Calculated properties

PET-OMat-S (machine-learned potential) run on PdSe2 [Pa-3], (001) surface, 12.5 Å film finished: surface energy = 0.20 J/m2
GGA-PBE run on AsCuGaPt [P3m1, no. 156], (112̄0) surface plane, 3.8 Å thin film (remark: doubtful: it includes the strain energy of another functional's geometry) finished: surface energy = 0.72 J/m2
PET-MAD-S 1.6 (machine-learned potential) run on rock-salt BaTe [Fm-3m], (110) surface, 19.7 Å film finished: surface energy = 0.59 J/m2
MACE-MPA-0 (machine-learned potential) run on Al₂NiZn [P2₁/m, no. 11], (100) surface plane, 18.6 Å thin film finished: surface energy = 1.12 J/m2
r²SCAN run on CoMoTi [Ima2, no. 46], (010) surface plane, 8.8 Å thin film finished: surface energy = 2.82 J/m2
GGA-PBE run on CrGeTe2 [Pnnm], (100) surface, 6.8 Å film finished: surface energy = 0.30 J/m2
GGA-PBE run on Sn4GeS3Te2 [R3m], (010) surface, 8.3 Å film (remark: doubtful: it includes the strain energy of another functional's geometry) finished: surface energy = 0.11 J/m2
GGA-PBEsol run on Al₃Cu₂ [Immm, no. 71], (001) surface plane, 6.9 Å thin film finished: surface energy = 1.02 J/m2
PET-MAD-S 1.6 (machine-learned potential) run on AsBGaSb [R3m, no. 160], (112̄0) surface plane, 7.7 Å thin film finished: surface energy = 0.81 J/m2
PET-MAD-S 1.6 (machine-learned potential) run on ZrSiTe [P4/nmm], (100) surface, 5.5 Å film finished: surface energy = 1.52 J/m2
GGA-PBEsol run on Ba₂Cl₂PRb [P6̄m2, no. 187], (112̄0) surface plane, 4.5 Å thin film finished: surface energy = 0.36 J/m2
r²SCAN run on alpha-quartz silicon dioxide [P3₂21, no. 154], (101̄0) surface plane, 11.4 Å thin film (remark: doubtful: it includes the strain energy of another functional's geometry) finished: surface energy = 2.72 J/m2; vs measured: surface energy 1.03 J/m² (quartz, single crystal, (10-10) face, fracture surface energy, may include dissipation, double cantilever beam cleavage)
LDA run on full-Heusler GeLiPd₂, (110) surface plane, 8.5 Å thin film (remark: doubtful: it includes the strain energy of another functional's geometry) finished: surface energy = 1.12 J/m2
LDA run on CdSeSn₂Te₂ [P2₁/m, no. 11], (010) surface plane, 8.8 Å thin film (remark: doubtful: it includes the strain energy of another functional's geometry) finished: surface energy = 0.34 J/m2
PET-OMat-S (machine-learned potential) run on Co₂Mn [P3̄m1, no. 164], (0001) surface plane, 17.9 Å thin film finished: surface energy = 2.16 J/m2
EAM (force field) run on AgAl₂Cu [P4mm, no. 99], (110) surface plane, 4.0 Å thin film finished: surface energy = 1.19 J/m2
MACE-MPA-0 (machine-learned potential) run on ordered AlAs₀.₅P₀.₅ [P3m1, no. 156], (112̄0) surface plane, 11.9 Å thin film finished: surface energy = 0.64 J/m2
GGA-PBEsol run on ordered PdGe₀.₅Si₀.₅ [Pmn2₁, no. 31], (100) surface plane, 5.2 Å thin film (remark: doubtful: it includes the strain energy of another functional's geometry) finished: surface energy = 1.33 J/m2
GGA-PBE run on CaMnSi [P4/nmm], (100) surface, 5.8 Å film (remark: doubtful: it includes the strain energy of another functional's geometry) finished: surface energy = 1.25 J/m2
PET-OMat-S (machine-learned potential) run on O₄TiW [P2₁/c, no. 14], (001) surface plane, 9.8 Å thin film finished: surface energy = 1.21 J/m2
SCAN run on theta-aluminium oxide [C2/m, no. 12], (100) surface plane, 11.5 Å thin film (remark: doubtful: it includes the strain energy of another functional's geometry) finished: surface energy = 0.85 J/m2; vs measured: Al2O3 (phase not stated): mean surface energy 0.9 J/m²
GGA-PBEsol run on ordered Ta₀.₅Nb₀.₅N [P6̄m2, no. 187], (112̄0) surface plane, 7.4 Å thin film finished: surface energy = 2.91 J/m2
rev-vdW-DF2 run on TaGe2 [P6222], (0001) surface, 11.2 Å film (remark: doubtful: it includes the strain energy of another functional's geometry) finished: surface energy = 1.97 J/m2
EAM (force field) run on AgCoCu₃ [Imm2, no. 44], (010) surface plane, 3.6 Å thin film finished: surface energy = 1.61 J/m2